[transition-state theory on r2SCAN+rVV10] amorphous Al₂O₃ with 7.2 OH/nm², reaction O-[C3H9Si]* + Mo(NtBu)2(NMe2)2 → O-Mo(NtBu)2(NMe2)* + [C3H9Si]NMe2 (Mo(NtBu)2(NMe2)2 = bis(tert-butylimido)bis(dimethylamido)molybdenum) at a full inhibitor layer of (dimethylamino)trimethylsilane (bound by SiMe3(NMe2) + H* → SiC3H9* + C2H7N; 2.7 per nm²), 1.11 nm² periodic slab, gas held at 10 Pa (remark: not checked against measurements; crowded by its periodic images; one patch of a glass that a learned potential made; the slab has a lower form; with estimated vibrations): Arrhenius activation energy of the reaction from the adsorbed state (250 °C) = 2.21 eV, log10 of the prefactor of the reaction from the adsorbed state in s⁻¹ (250 °C) = 10.2, log10 of the rate constant of the reaction from the adsorbed state in s⁻¹ (250 °C) = -11.2